DFT results

We ran transition-state theory on r2SCAN+rVV10 on the reaction Si-CH3 + HBr → Si-Br + CH4 of one molecule with one Si-CH3 bond in porous OSG (SiCOH) network of composition Si27C18O45H54 with three Si atoms for every two methyl groups (single typical site: bond length 1.84 Å, Si under attack with 3 O and 1 C neighbors, departing C with 3 H and 1 Si neighbors and angles to the bond of 110°, 111° and 112°) (remark: not checked against measurements; the glass is a bond-switching model; no tunnelling or back reaction) and found that its log10 of the attempt frequency in s⁻¹ at 900 °C, including the zero-point energy factor is 12.3.